Computed values

crystal & system & method & remark & result \\
\hline
amorphous Mo30Si45N25 (a-Mo30Si45N25) & melt-quenched & LDA on PBEsol geometries & a learned potential made the glass & density of states at the Fermi energy N(EF) 0.36 states/(eV atom) \\
In-Zn-O in the amorphous phase (In:Zn at. ratio 1:1) & O atom (bonded to 4 In; 2.88 Å from the defect) at an O vacancy holding one H (charge +1; as H on metal; the missing O was bonded to 4 In; nearest metals In at 2.1 Å, In at 2.1 Å, In at 2.4 Å, In at 2.5 Å and In at 3.6 Å) & HSE06 on r2SCAN geometries & such values missed their lab check; a learned potential made the glass & ¹⁷O QCC (C_Q) 1.58 MHz \\